According to r²SCAN, Ba₃Pd₂Ag₇ in R3̄m has a density of electronic states g(E) within roughly 0.4 eV on either side of the Fermi level of 0.442 states/eV per atom. At the r2SCAN+D3(BJ) level, a substitutional Ca impurity at the Nb site in 2H-niobium disulfide in P6₃/mmc (substitution level 1/8) shows a density of electronic states g(E) within roughly 0.4 eV on either side of the Fermi level of 0.531 states/eV per atom. At the GGA-PBEsol level, a substitutional Hf impurity at the Sn site in Cu₃Sn in P6₃/mmc (substitution level 1/6) shows a density of electronic states g(E) within roughly 0.4 eV on either side of the Fermi level of 0.312 states/eV per atom. At the r²SCAN level, a neutral Al vacancy defect in Hf₅Al₂N₃ in R3̄m (supercell size: 40 atoms) shows a density of electronic states g(E) within roughly 0.4 eV on either side of the Fermi level of 0.394 states/eV per atom. According to optB88-vdW, a substitutional Mo impurity at the Ti site (next to 8 Al and 4 Ti) in Ti₃InAl₂ in P4/mmm (substitution level 1/12) has a density of electronic states g(E) within roughly 0.4 eV on either side of the Fermi level of 0.811 states/eV per atom. At the vdW-DF2 level, Hf₃V₂Ge₃ in P6₃/mcm shows a density of electronic states g(E) within roughly 0.4 eV on either side of the Fermi level of 0.634 states/eV per atom. At the r²SCAN level, Ti₃Mn₅ in Im3̄m shows a density of electronic states g(E) within roughly 0.4 eV on either side of the Fermi level of 0.821 states/eV per atom. According to AM05, a substitutional Bi impurity at the Te site in In₂Te in P3̄m1 (substitution level 1/9) (remark: doubtful) has a density of electronic states g(E) within roughly 0.4 eV on either side of the Fermi level of 0.286 states/eV per atom.